Calculated properties

At the PET-OMat-S (machine-learned potential) level, Mn4Pt5 [I4/mmm] shows an elastic constant C44 of 68.26 GPa, a Poisson's ratio (Hill average) of 0.338, a longitudinal speed of sound in a polycrystal of 3.821 km/s, a transverse speed of sound in a polycrystal of 1.891 km/s and an elastic Debye temperature of 255.7 K.
At the PET-OMat-S (machine-learned potential) level, LiZr3C2 [P63/mmc] shows an elastic constant C44 of 9.87 GPa and a Poisson's ratio (Hill average) of 0.284.
At the MACE-MPA-0 (machine-learned potential) level, BaNbAs2O8 [P-3m1] shows an elastic constant C44 of 30.95 GPa, a Poisson's ratio (Hill average) of 0.281, a longitudinal speed of sound in a polycrystal of 4.728 km/s, a transverse speed of sound in a polycrystal of 2.611 km/s and an elastic Debye temperature of 337.9 K.
At the PBEsol level, Mn4C [Pm-3m] (remark: doubtful) shows an elastic constant C44 of 133.3 GPa, a largest spin moment on one atom of 3.137 μB, a Poisson's ratio (Hill average) of 0.206, a longitudinal speed of sound in a polycrystal of 7.776 km/s, a transverse speed of sound in a polycrystal of 4.731 km/s and an elastic Debye temperature of 715.7 K.